CaNb2Rh3 [P4/mmm] by r²SCAN → L* (CIELAB colour) 75, a* value 5, CIELAB b* (+ yellow, − blue) -3, CIELAB chroma C* 6
Ba<sub>2</sub>Pt<sub>6</sub>BAs [#166] by r²SCAN → L* (CIELAB colour) 79, a* value -2, CIELAB b* (+ yellow, − blue) 6, CIELAB chroma C* 6
Y4P3S [I4/mmm] by r²SCAN → L* (CIELAB colour) 61, a* value -2, CIELAB b* (+ yellow, − blue) -3, CIELAB chroma C* 4
Sc<sub>2</sub>MgH<sub>2</sub> [#139] by r²SCAN → L* (CIELAB colour) 81, a* value -1, CIELAB b* (+ yellow, − blue) 10, CIELAB chroma C* 10
Ca<sub>4</sub>Au<sub>3</sub>Ge [#25] by r²SCAN → L* (CIELAB colour) 75, a* value 2, CIELAB b* (+ yellow, − blue) 9, CIELAB chroma C* 9
Sr3YPt8 [R3m] by r²SCAN → L* (CIELAB colour) 81, a* value -1, CIELAB b* (+ yellow, − blue) 6, CIELAB chroma C* 6
cubic perovskite CsYbF<sub>3</sub> by r²SCAN → L* (CIELAB colour) 38, a* value -8, CIELAB b* (+ yellow, − blue) 13, CIELAB chroma C* 15
HfNbV<sub>4</sub> [#216] by r²SCAN → L* (CIELAB colour) 84, a* value -3, CIELAB b* (+ yellow, − blue) 1, CIELAB chroma C* 3